[DFT-r2SCAN] amorphous ternary oxide containing indium and gallium in a mole ratio of 1 to 5, O atom (bonded to 3 Ga; 3.59 Å from the defect) at interstitial H (charge +1; as a hydroxyl; nearest metals Ga at 2.3 Å, Ga at 2.5 Å, In at 2.5 Å, Ga at 2.6 Å and Ga at 3.0 Å) (remark: not checked against measurements; a learned potential made the glass; without the cell's charged background, about 0.2 eV higher per unit of positive charge; with the core hole its sign may differ): O 1s binding energy shift without final-state effects, relative to the O average in the defect-free film = -0.51 eV, O 1s binding energy shift without final-state effects, relative to the same atom in the absence of the defect = 0.16 eV